Ga4AlAs5 [Cm], (010) surface, 8.1 Å film / DFT (r2SCAN) / valence band maximum below the vacuum level 5.31 eV
Tl2PbZrS4 [C2/c], neutral H interstitial, 32-atom cell, from the pure elements / N12 (remark: doubtful: it includes the strain energy of another functional's geometry) / energy of formation 1.49 eV
Sr2AuP [#160] / hybrid DFT (HSE06) / unit-cell edge length a 4.450 Å / cell length c 22.72 Å / ρ_calc 5.155 g/cm^3 / mean nearest-neighbour distance 3.096 Å / average distance from Sr to its 6 nearest neighbors 3.204 Å
In4GaAs5 [R3m], (11-20) surface, 8.5 Å film / DFT (PBEsol) / electron affinity 4.04 eV
CaAuGa [#12], (1 0 0) surface plane, slab thickness = 7.7 Å / DFT (r2SCAN) / mean nearest-neighbour distance 2.730 Å / film thickness t from the outermost nuclear positions 6.769 Å / smallest interatomic separation 2.571 Å
TiMoSTe3 [#156], neutral native tellurium interstitial (Te_i), 54-site supercell / r²SCAN+rVV10 / maximum host-atom displacement 1.271 Å
TiTe [P4/nmm] / PBEsol+DMFT / highest long-lived on-site d-electron moment in the paramagnetic (PM) phase 0.181 μB / max. instantaneous d moment 1.654 μB / quasiparticle mass renormalization 1.224
Ca3Ag2Ge4 [#12] / hybrid DFT (HSE06) / calculated electronic band gap 0.00 eV
Cd4ZnSe5 [R3m] / DFT (PBEsol) / c13 38.10 GPa / c33 90.46 GPa / c44 14.59 GPa / νH 0.358 / longitudinal wave speed cL in a polycrystal 3.683 km s⁻¹ / S-wave velocity of the polycrystalline material 1.732 km s⁻¹
BiAs3Se6 [P21/m], (010) surface, 7.7 Å film / DFT (r2SCAN) (remark: doubtful: it includes the strain energy of another functional's geometry) / surface energy per unit area 0.17 J/m2
CaPb2Br6 [#12] / GLLB-SC / mh* (harmonic average over directions) 1.830 m₀
Cs2PoI6 [#225], (1 1 1) surface plane, slab thickness = 20.3 Å / hybrid DFT (HSE06) / electron affinity 3.89 eV
Hf2Sb [#139], (0 0 1) surface plane, slab thickness = 4.7 Å / DFT-LDA / density of states within about 0.2 eV of the Fermi energy 1.310 states/eV per atom
Cr2WMoN4 [P-6m2] / HSEsol / density of states within about 0.2 eV of the Fermi energy 0.339 states/eV per atom
MnSe2O5 [#15], (0 0 1) surface plane, slab thickness = 10.2 Å / HISS / magnetic moment per atom 0.62 μ_B/atom
scheelite LiLuF4 / hybrid DFT (HSE06) / calculated electronic band gap 9.96 eV [lab value: band gap = 11.0 eV (scheelite)]